PBEsol with ACBN0's U's predicts that MoO3 in R3 has a mean U of the most electronegative anion's p shell by ACBN0 of 7.8 eV. PBEsol with ACBN0's U's gives SmSr4AsS4 in I4/m (remark: 4f levels left out) a mean U of the most electronegative anion's p shell by ACBN0 of 4.9 eV. PBEsol with ACBN0's U's gives Nb2MgO4 in Pnnm a mean U of the most electronegative anion's p shell by ACBN0 of 8.2 eV. PBEsol with ACBN0's U's predicts that NiMn3O8·4H2O in P-1 has a mean U of the most electronegative anion's p shell by ACBN0 of 6.6 eV.